crystal	system	theory	remark	EB(Hf 4f7/2) (adsorbate-free surface E_vac = 0, calibrated to one experimental line) [eV]
pristine (1̄11) facet of m-HfO₂	surface Hf atom (bonded to 6 O, and to C of the adsorbate; 0.9 Å below the adsorbate-free surface's top heavy atom) beside intact adsorbed ZnEt2, 0.76 nm⁻² coverage	r2SCAN ΔSCF on r2SCAN+rVV10 geometries	its lab check passed, but had no case like this; its calibration, in a metal, may not carry over; less sure for a transition metal in a compound	21.59